Relaxed structures from a DFT study of these cases:
- the O-P pair (interstitial O and P on Ru's site) in Ru (P63/mmc); 96-site supercell
- interstitial O in Ru (P63/mmc); 96-site supercell
- P on Ru's site in Ru (P63/mmc); 96-site supercell

They can include metastable forms, forms that only their symmetry keeps from distorting, and reference structures, such as a clean host or a free molecule. Many lattices were held, and may come from another functional. Learned potentials proposed many of the starting structures, and made any amorphous part.

A supercell with interstitial O and P in place of Ru (1 O, 1 P and 95 Ru atoms), relaxed in r2SCAN:
97
Lattice="10.8325 0 0 -5.4162 9.3812 0 0 0 12.8055" pbc="T T T"
Ru -0.003 1.565 1.073
Ru 2.71 1.565 1.064
Ru 5.414 1.561 1.064
Ru 8.118 1.565 1.07
Ru -1.36 3.911 1.07
Ru 1.358 3.912 1.064
Ru 4.059 3.908 1.064
Ru 6.77 3.908 1.066
Ru -2.709 6.248 1.07
Ru 5.414 6.248 1.07
Ru 0.001 6.255 1.068
Ru 2.706 6.254 1.067
Ru -4.062 8.596 1.073
Ru -1.35 8.601 1.064
Ru 1.353 8.597 1.067
Ru 4.058 8.597 1.072
Ru 1.359 0.785 3.195
Ru 4.077 0.784 3.189
Ru 6.773 0.783 3.197
Ru 9.472 0.785 3.195
Ru -0.002 3.137 3.19
Ru 2.718 3.139 3.189
Ru 5.423 3.131 3.189
Ru 8.122 3.13 3.199
Ru -1.352 5.473 3.196
Ru 1.357 5.475 3.196
Ru 4.064 5.474 3.197
Ru 6.771 5.469 3.199
Ru -2.701 7.811 3.19
Ru 0.003 7.819 3.196
Ru 2.71 7.819 3.196
Ru 5.416 7.811 3.195
Ru -0.085 1.625 5.291
Ru 2.829 1.633 5.289
Ru 5.425 1.567 5.327
Ru 8.131 1.562 5.335
Ru -1.35 3.91 5.327
Ru 1.359 3.922 5.333
Ru 4.069 3.915 5.327
Ru 6.775 3.912 5.336
Ru -2.705 6.257 5.327
Ru 0.005 6.257 5.331
Ru 2.711 6.258 5.331
Ru 5.418 6.261 5.335
Ru -4.051 8.495 5.291
Ru -1.34 8.597 5.333
Ru 1.359 8.6 5.331
Ru 4.061 8.599 5.331
O 1.401 0.809 6.395
Ru 4.136 0.77 7.469
Ru 6.759 0.787 7.468
Ru 9.452 0.782 7.48
Ru 5.414 3.126 7.473
Ru 8.133 3.123 7.473
Ru -0.018 3.189 7.475
Ru 2.734 3.197 7.469
Ru -1.362 5.468 7.465
Ru 1.356 5.475 7.47
Ru 4.061 5.46 7.468
Ru 6.771 5.482 7.473
Ru -2.664 7.771 7.475
Ru 0.003 7.818 7.47
Ru 2.72 7.824 7.469
Ru 5.403 7.795 7.48
P 1.082 0.625 8.024
Ru 2.689 1.553 9.542
Ru 5.405 1.563 9.612
Ru 8.108 1.559 9.614
Ru -1.357 3.913 9.617
Ru 1.351 3.92 9.604
Ru 4.056 3.899 9.612
Ru 6.768 3.907 9.604
Ru -2.706 6.249 9.617
Ru 5.404 6.242 9.614
Ru -0.003 6.252 9.608
Ru 2.705 6.254 9.605
Ru -1.346 8.591 9.604
Ru 1.353 8.597 9.605
Ru 4.05 8.592 9.616
Ru -0.076 1.612 9.678
Ru -4.058 8.51 9.678
Ru 1.351 0.78 11.74
Ru 4.051 0.779 11.73
Ru 6.762 0.779 11.742
Ru 2.701 3.119 11.73
Ru 5.411 3.124 11.736
Ru 8.118 3.126 11.741
Ru -1.358 5.47 11.748
Ru 1.353 5.472 11.738
Ru 4.055 5.467 11.742
Ru 6.766 5.468 11.741
Ru 0 7.817 11.738
Ru 2.707 7.817 11.741
Ru 9.458 0.775 11.76
Ru 0 3.148 11.766
Ru -2.69 7.807 11.766
Ru 5.401 7.804 11.76

A supercell with interstitial O and P in place of Ru (1 O, 1 P and 95 Ru atoms), relaxed in r2SCAN:
97
Lattice="10.8325 0 0 -5.4162 9.3812 0 0 0 12.8055" pbc="T T T"
Ru -0.001 1.564 1.075
Ru 2.709 1.564 1.075
Ru 5.425 1.568 1.059
Ru 8.116 1.568 1.059
Ru -1.363 3.914 1.059
Ru 1.354 3.923 1.054
Ru 4.071 3.914 1.059
Ru 6.77 3.909 1.053
Ru -2.708 6.244 1.059
Ru 5.416 6.244 1.059
Ru 0 6.254 1.061
Ru 2.708 6.254 1.061
Ru -4.062 8.598 1.075
Ru -1.342 8.592 1.054
Ru 1.354 8.599 1.061
Ru 4.05 8.592 1.054
P 1.354 0.782 3.019
Ru 4.12 0.752 3.17
Ru 6.77 0.786 3.197
Ru 9.421 0.752 3.17
Ru 5.423 3.131 3.194
Ru 8.118 3.131 3.194
Ru -0.003 3.191 3.17
Ru 2.711 3.191 3.17
Ru -1.358 5.47 3.197
Ru 1.354 5.473 3.191
Ru 4.066 5.47 3.197
Ru 6.77 5.465 3.194
Ru -2.654 7.783 3.17
Ru 0 7.818 3.191
Ru 2.708 7.818 3.191
Ru 5.362 7.783 3.17
Ru -0.131 1.639 5.186
Ru 2.84 1.639 5.186
Ru -4.062 8.448 5.186
Ru 5.42 1.557 5.334
Ru 8.12 1.557 5.334
Ru -1.351 3.916 5.334
Ru 1.354 3.926 5.335
Ru 4.059 3.916 5.334
Ru 6.77 3.909 5.338
Ru -2.7 6.254 5.334
Ru -0.001 6.253 5.341
Ru 2.71 6.253 5.341
Ru 5.409 6.254 5.334
Ru -1.339 8.591 5.335
Ru 1.354 8.601 5.341
Ru 4.048 8.591 5.335
O 1.354 0.782 5.995
Ru 4.067 0.791 7.484
Ru 6.77 0.786 7.47
Ru 9.473 0.791 7.484
Ru -0.011 3.127 7.484
Ru 2.719 3.127 7.484
Ru 5.41 3.124 7.463
Ru 8.13 3.124 7.463
Ru -1.358 5.47 7.47
Ru 1.354 5.467 7.466
Ru 4.066 5.47 7.47
Ru 6.77 5.479 7.463
Ru -2.714 7.808 7.484
Ru -0.005 7.821 7.466
Ru 2.713 7.821 7.466
Ru 5.422 7.808 7.484
Ru 1.354 0.782 7.869
Ru 5.416 1.56 9.605
Ru 8.125 1.56 9.605
Ru -1.351 3.91 9.605
Ru 1.354 3.912 9.611
Ru 4.059 3.91 9.605
Ru 6.77 3.909 9.592
Ru -2.706 6.256 9.605
Ru 0.002 6.255 9.598
Ru 2.706 6.255 9.598
Ru 5.414 6.256 9.605
Ru -1.351 8.598 9.611
Ru 1.354 8.597 9.598
Ru 4.059 8.598 9.611
Ru -0.064 1.601 9.693
Ru 2.773 1.601 9.693
Ru -4.062 8.525 9.693
Ru 6.77 0.782 11.732
Ru 5.419 3.129 11.728
Ru 8.122 3.129 11.728
Ru -1.354 5.472 11.732
Ru 1.354 5.474 11.739
Ru 4.063 5.472 11.732
Ru 6.77 5.469 11.728
Ru 0.001 7.817 11.739
Ru 2.707 7.817 11.739
Ru 1.354 0.782 11.765
Ru 4.077 0.774 11.754
Ru 9.463 0.774 11.754
Ru 0 3.144 11.754
Ru 2.708 3.144 11.754
Ru -2.694 7.809 11.754
Ru 5.402 7.809 11.754

A supercell with interstitial O and P in place of Ru (1 O, 1 P and 95 Ru atoms), relaxed in r2SCAN:
97
Lattice="10.8325 0 0 -5.4162 9.3812 0 0 0 12.8055" pbc="T T T"
Ru -0.006 1.563 1.065
Ru 2.716 1.569 1.067
Ru 5.427 1.569 1.06
Ru 8.118 1.569 1.062
Ru -1.36 3.915 1.06
Ru 1.355 3.918 1.058
Ru 4.069 3.915 1.061
Ru 6.772 3.91 1.059
Ru -2.709 6.248 1.061
Ru 5.418 6.247 1.06
Ru 0.002 6.255 1.066
Ru 2.714 6.259 1.063
Ru -4.062 8.593 1.067
Ru -1.344 8.597 1.059
Ru 1.355 8.6 1.065
Ru 4.057 8.599 1.059
Ru 1.352 0.783 3.167
Ru 4.091 0.774 3.169
Ru 6.771 0.781 3.197
Ru 9.453 0.771 3.169
Ru 5.424 3.132 3.194
Ru 8.116 3.131 3.188
Ru -0.003 3.154 3.166
Ru 2.712 3.156 3.164
Ru -1.356 5.474 3.195
Ru 1.358 5.476 3.191
Ru 4.061 5.47 3.196
Ru 6.771 5.463 3.194
Ru -2.684 7.8 3.174
Ru 0.002 7.817 3.19
Ru 2.706 7.817 3.194
Ru 5.391 7.799 3.175
Ru -0.16 1.656 5.208
Ru 2.864 1.653 5.21
Ru -4.043 8.397 5.209
Ru 5.419 1.556 5.331
Ru 8.122 1.555 5.329
Ru -1.351 3.912 5.327
Ru 1.352 3.911 5.33
Ru 4.05 3.912 5.333
Ru 6.771 3.904 5.336
Ru 2.704 6.247 5.325
Ru -2.692 6.252 5.332
Ru -0.004 6.251 5.333
Ru 5.412 6.255 5.337
Ru -1.352 8.597 5.324
Ru 1.35 8.598 5.335
Ru 4.069 8.591 5.343
O 1.345 0.766 5.976
Ru 4.065 0.788 7.492
Ru 6.771 0.783 7.467
Ru 9.468 0.821 7.489
Ru -0.009 3.119 7.494
Ru 2.704 3.112 7.497
Ru 5.409 3.127 7.468
Ru 8.12 3.122 7.467
Ru 4.035 5.449 7.466
Ru -1.359 5.468 7.469
Ru 1.354 5.469 7.467
Ru 6.799 5.46 7.465
P 5.136 7.692 7.483
Ru -2.695 7.801 7.494
Ru -0.035 7.821 7.467
Ru 2.674 7.803 7.468
Ru 1.361 0.768 7.853
Ru 5.421 1.564 9.606
Ru 8.124 1.564 9.61
Ru -1.354 3.909 9.608
Ru 1.351 3.917 9.615
Ru 4.058 3.914 9.608
Ru 6.77 3.912 9.595
Ru -2.704 6.256 9.609
Ru 0 6.256 9.603
Ru 2.7 6.252 9.609
Ru 5.422 6.28 9.58
Ru -1.347 8.6 9.62
Ru 1.35 8.597 9.601
Ru 4.065 8.595 9.606
Ru -0.058 1.6 9.684
Ru 2.774 1.605 9.691
Ru -4.05 8.532 9.696
Ru 4.077 0.781 11.746
Ru 6.772 0.782 11.737
Ru -0.002 3.139 11.749
Ru 5.419 3.132 11.729
Ru 8.121 3.129 11.733
Ru -1.355 5.477 11.736
Ru 1.357 5.48 11.74
Ru 4.064 5.476 11.735
Ru 6.77 5.473 11.73
Ru 0.004 7.818 11.744
Ru 2.704 7.817 11.74
Ru 5.406 7.811 11.739
Ru 1.355 0.788 11.751
Ru 9.467 0.782 11.75
Ru 2.712 3.145 11.756
Ru -2.692 7.81 11.754

A supercell with interstitial O and P in place of Ru (1 O, 1 P and 95 Ru atoms), relaxed in r2SCAN:
97
Lattice="10.8325 0 0 -5.4162 9.3812 0 0 0 12.8055" pbc="T T T"
Ru -0.002 1.564 1.053
Ru 2.71 1.569 1.058
Ru 5.409 1.566 1.063
Ru 8.112 1.562 1.053
Ru -1.359 3.921 1.053
Ru 1.358 3.921 1.063
Ru 4.06 3.909 1.066
Ru 6.765 3.912 1.06
Ru -2.714 6.259 1.063
Ru -0.003 6.261 1.064
Ru 2.704 6.257 1.067
Ru 5.415 6.256 1.066
Ru -4.066 8.595 1.058
Ru -1.356 8.601 1.079
Ru 1.346 8.599 1.064
Ru 4.054 8.59 1.063
Ru 9.435 0.742 3.148
Ru 1.356 0.781 3.141
Ru 0.013 3.185 3.148
Ru 4.051 0.794 3.203
Ru 6.74 0.779 3.182
Ru 2.704 3.133 3.196
Ru 5.41 3.13 3.201
Ru 8.087 3.148 3.176
Ru -1.367 5.5 3.182
Ru 1.343 5.471 3.195
Ru 4.059 5.474 3.197
Ru 6.765 5.477 3.201
Ru -2.725 7.822 3.203
Ru -0.006 7.821 3.204
Ru 2.704 7.828 3.195
Ru 5.409 7.818 3.196
O -0.742 1.992 4.701
Ru 8.045 1.537 5.33
Ru 2.686 1.586 5.331
Ru 5.426 1.561 5.34
Ru 4.059 3.902 5.334
Ru 6.756 3.917 5.338
Ru -1.371 3.99 5.33
Ru 1.396 3.952 5.338
Ru -2.701 6.247 5.34
Ru -0.013 6.257 5.338
Ru 2.696 6.261 5.332
Ru 5.421 6.261 5.334
Ru 4.046 8.541 5.338
Ru -4.093 8.607 5.331
Ru -1.365 8.606 5.338
Ru 1.345 8.609 5.338
P 0.344 1.365 5.807
Ru 4.077 0.787 7.476
Ru 6.783 0.78 7.477
Ru 9.487 0.762 7.46
Ru 0.021 3.13 7.46
Ru 2.722 3.136 7.481
Ru 5.422 3.124 7.471
Ru 8.133 3.122 7.473
Ru -1.347 5.462 7.477
Ru 1.358 5.472 7.476
Ru 4.069 5.469 7.469
Ru 6.776 5.469 7.471
Ru -2.706 7.802 7.476
Ru 0.001 7.817 7.473
Ru 2.71 7.815 7.476
Ru 5.415 7.801 7.481
Ru 1.456 0.723 7.619
Ru 0.004 1.561 9.615
Ru 2.748 1.58 9.647
Ru 5.427 1.559 9.61
Ru 8.132 1.564 9.606
Ru -1.351 3.902 9.606
Ru 1.365 3.906 9.605
Ru 4.068 3.91 9.607
Ru 6.781 3.903 9.602
Ru -2.699 6.247 9.61
Ru 5.418 6.249 9.607
Ru 0.005 6.251 9.602
Ru 2.715 6.25 9.607
Ru -4.057 8.557 9.647
Ru -1.345 8.594 9.606
Ru 1.359 8.597 9.602
Ru 4.07 8.592 9.605
Ru 1.36 0.778 11.745
Ru 4.074 0.773 11.743
Ru 6.771 0.78 11.736
Ru 9.478 0.777 11.736
Ru 0.004 3.13 11.736
Ru 2.712 3.131 11.746
Ru 5.42 3.128 11.737
Ru 8.13 3.124 11.74
Ru -1.352 5.473 11.736
Ru 1.358 5.473 11.739
Ru 4.063 5.472 11.739
Ru 6.771 5.469 11.737
Ru -2.695 7.811 11.743
Ru 0.001 7.817 11.739
Ru 2.71 7.814 11.739
Ru 5.415 7.812 11.746

A supercell with interstitial O and P in place of Ru (1 O, 1 P and 95 Ru atoms), relaxed in r2SCAN:
97
Lattice="10.8325 0 0 -5.4162 9.3812 0 0 0 12.8055" pbc="T T T"
Ru -0.009 1.569 1.062
Ru 2.718 1.571 1.061
Ru 5.413 1.564 1.061
Ru 8.119 1.566 1.058
Ru -1.359 3.912 1.058
Ru 1.35 3.913 1.073
Ru 4.059 3.911 1.064
Ru 6.767 3.911 1.068
Ru -2.71 6.257 1.061
Ru 0 6.257 1.063
Ru 2.707 6.255 1.066
Ru 5.412 6.256 1.064
Ru -4.064 8.587 1.061
Ru -1.353 8.599 1.068
Ru 1.351 8.598 1.063
Ru 4.057 8.601 1.073
Ru 1.36 0.779 3.115
Ru 4.071 0.779 3.191
Ru 6.76 0.785 3.188
Ru 9.47 0.786 3.181
Ru -0.008 3.133 3.181
Ru 2.71 3.139 3.19
Ru 5.41 3.129 3.198
Ru 8.119 3.13 3.186
Ru -1.362 5.48 3.188
Ru 1.352 5.478 3.193
Ru 4.062 5.472 3.198
Ru 6.766 5.477 3.198
Ru -2.701 7.812 3.191
Ru 0.001 7.817 3.197
Ru 2.702 7.817 3.193
Ru 5.406 7.81 3.19
O 0.851 1.072 5.079
Ru 5.404 1.557 5.335
Ru 8.049 1.556 5.324
Ru 4.06 3.903 5.338
Ru 6.763 3.913 5.332
Ru -1.385 3.978 5.324
Ru 1.406 3.961 5.331
Ru -2.708 6.268 5.335
Ru -0.005 6.25 5.335
Ru 2.699 6.26 5.337
Ru 5.42 6.259 5.338
Ru 4.043 8.529 5.331
Ru -1.341 8.592 5.34
Ru 1.355 8.606 5.335
Ru 2.802 1.605 5.37
Ru -4.051 8.498 5.37
P -0.542 1.877 5.505
Ru 1.393 0.759 7.543
Ru 4.08 0.782 7.485
Ru 6.769 0.784 7.482
Ru 9.484 0.767 7.46
Ru 0.016 3.13 7.46
Ru 2.709 3.134 7.487
Ru 5.419 3.127 7.473
Ru 8.119 3.13 7.483
Ru -1.356 5.472 7.482
Ru 1.354 5.471 7.479
Ru 4.064 5.471 7.478
Ru 6.772 5.47 7.473
Ru -2.699 7.802 7.485
Ru 0.005 7.815 7.476
Ru 2.709 7.818 7.479
Ru 5.411 7.813 7.487
Ru 0 1.563 9.594
Ru 2.715 1.567 9.611
Ru 5.42 1.563 9.612
Ru 8.12 1.567 9.615
Ru -1.359 3.911 9.615
Ru 1.356 3.912 9.607
Ru 4.064 3.907 9.605
Ru 6.772 3.908 9.607
Ru -2.706 6.251 9.612
Ru 0.002 6.253 9.606
Ru 2.707 6.255 9.607
Ru 5.419 6.254 9.605
Ru -4.062 8.591 9.611
Ru -1.35 8.597 9.605
Ru 1.356 8.598 9.606
Ru 4.061 8.596 9.607
Ru 1.352 0.783 11.741
Ru 4.061 0.784 11.743
Ru 6.768 0.782 11.738
Ru 9.476 0.778 11.736
Ru 0.002 3.131 11.736
Ru 2.703 3.129 11.735
Ru 5.415 3.129 11.74
Ru 8.122 3.128 11.744
Ru -1.355 5.475 11.738
Ru 1.355 5.476 11.739
Ru 4.061 5.473 11.736
Ru 6.768 5.472 11.74
Ru -2.71 7.818 11.743
Ru 0 7.817 11.737
Ru 2.706 7.815 11.739
Ru 5.412 7.821 11.735
